Calculated properties

CO2 on hydroxylated wurtzite ZnO(0001) (5.6 bridging OH/nm²), associative (non-dissociative) adsorption at 0.92 nm⁻²; r²SCAN+rVV10 (remark: the slab has an unscreened polarization field; a bond of the surface opens); shortest bond from adsorbate O to surface Zn: 2.00 angstrom; shortest bond from adsorbate C to surface O: 1.32 angstrom; shortest hydrogen bond donated by surface O-H groups, H···O distance: 2.10 angstrom; maximum change in C–O bond length upon adsorption: 0.125 angstrom